DFT results

- CdGaAsS [R3m]: DFT-PBEsol orientationally averaged effective hole mass (harmonic average) 0.095 m_0, polycrystalline shear modulus in the Voigt-Reuss-Hill approximation 29.49 GPa, Hill-averaged Young's modulus 76.83 GPa, elastic stiffness constant C11 108.7 GPa, elastic stiffness constant C12 42.39 GPa
- Be3Zn2S3Se2 [R3m]: DD-r²SCANH theoretical band gap E_g 3.42 eV